1. HfO2 (Pca21), V(O)–Ti(Hf), charge -1, spin 1/2, on the O site with 4 Hf at a mean 2.18 Å, about C1 symmetry, nucleus: O with 1 Ti at 1.99 Å and 2 Hf at 2.06 to 2.10 Å, 1.99 Å from the atom with the most spin: r²SCAN on HSE06 geometries (remark: the electron may be partly the host's own; in a test radical the isotropic part was over 25% off the all-electron value) a_iso(¹⁷O) 4.86 MHz, uniaxial hyperfine constant b of the oxygen-17 nucleus (A∥ = a + 2b) -1.24 MHz